First-principles data

yttrium copper oxide YCuO3 (Pm-3m, No. 221) by GGA-PBEsol → density of states within about 0.2 eV of the Fermi energy 0.204 states/eV per atom, G_VRH 89.01 GPa, VRH Young's modulus 232.9 GPa, C11 379.9 GPa, C12 114.1 GPa, C44 67.71 GPa